Simulation summary

Calculations on CH3C(C)CH_ads on ruthenium (10-11) with rev-vdW-DF2 yield a minimum bond length from adsorbed-species carbon to surface ruthenium of 2.10 angstrom, a longest intra-adsorbate C-C bond length of 1.50 angstrom and an adsorbate C–H bond length of 1.10 angstrom.